We ran DFT-PBEsol on tetragonal WCoCu (space group #107) and found that its cell volume per atom is 12.4 Å^3/atom. We ran PET-OMat-S (machine-learned potential) on tetragonal Ge$_3$SnSe$_2$Te$_2$ (space group #99) (-1.6% uniaxial strain along [110]) and found that its E(ε) − E(0) is 2.855 meV atom⁻¹ and its axial stress under uniaxial loading (tensile positive) is -2.111 GPa.